formula & case & theory & remark & core-level B 1s binding energy (from the vacuum level of the adsorbate-free surface, calibrated to one measured line) [eV] \\
\hline
bare monoclinic HfO2(-111) & B atom (in B2H6; bonded to 3 H, and to O of the surface) of reacted B2H6 (rearranged), coverage 0.76 per nm² & PBEsol ΔSCF on r2SCAN+rVV10 geometries & its lab check passed, but had no case like this; other products may be lower & 195.83 \\
F/Si(100)-(2×1) (1 ML, one F per dimer atom) & B atom (in BCl2; bonded to 2 Cl, and to F of the surface) of reacted BCl3 (split into BCl2F (with F from the slab, with no bond to the surface) and Cl (on Si)), θ = 0.85 nm⁻² & HSE06 ΔSCF on r2SCAN+rVV10 geometries & its lab check passed, but had no case like this; other products may be lower; less sure, as electrons probably drifted into a level that the hole pulls down & 199.93 \\